Computed values

Cs2 I6 Tc1 (space group #164)
functional: r2SCAN+rVV10
largest atomic moment: 2.31 μB
magnetisation: 0.00 T
lead of parallel spins over the best other order: -19 meV per magnetic atom

Ag3 F8 (space group #2)
functional: DFT (r2SCAN)
remark: the magnetic order is undecided
largest atomic moment: 0.54 μB
magnetisation: 0.07 T
lead of parallel spins over the best other order: 0.0 meV per magnetic atom

Co1 Cr1 O4 Rb2 (space group #82)
functional: DFT (PBE)
largest atomic moment: 2.10 μB
magnetisation: 0.09 T
size of the spin polarisation at Fermi level: 100 %

Ge2 Mn1 Na2 Se6 (space group #140)
functional: r2SCAN+rVV10
largest atomic moment: 4.29 μB
magnetisation: 0.00 T
lead of parallel spins over the best other order: -8 meV per magnetic atom